DFT results

According to HSE, Al on Hf's site next to Ta on Hf's site in HfO2 (Pca21) (charge +1, spin 1/2, about C1 symmetry, nucleus: O with 3 Hf at 2.02 to 2.22 Å, 2.68 Å from the atom with the most spin) (remark: the electron may be partly the host's own) has a net p spin on the atom (in its PAW sphere) of 0.046 electrons.
At the HSE level, a complex of Mg on the Al site and interstitial Cu (Mg(Al)–Cu(i)) in alpha-aluminum(III) oxide (charge +1, spin 1/2, about C1 symmetry, nucleus: O with 4 Al at 1.91 to 2.11 Å and 1 Cu at 1.96 Å, 1.96 Å from the atom with the most spin) shows a net p spin on the atom (in its PAW sphere) of 0.058 electrons.
At the HSE level, a complex of N on the O site and Sc on the Zr site (N(O)–Sc(Zr)) in monoclinic zirconium(IV) oxide (P2_1/c) (charge +1, spin 1/2, on the O site with 3 Zr at a mean 2.09 Å, about C1 symmetry, nucleus: N with 1 O at 1.38 Å, 1 Sc at 2.13 Å and 1 Zr at 2.25 Å, part of the defect and with the most spin) shows a net p spin on the atom (in its PAW sphere) of 0.521 electrons.
According to HSE, Co on the Hf site (Co(Hf)) in HfZrO4 (hafnium zirconate) (Pc) (polar orthorhombic phase, Hf and Zr in alternate (001) planes, charge -2, spin 3/2, about C1 symmetry, nucleus: O with 1 Zr at 2.05 Å, 1 Hf at 2.07 Å and 1 Co at 2.08 Å, 2.08 Å from the atom with the most spin) has a net p spin on the atom (in its PAW sphere) of 0.023 electrons.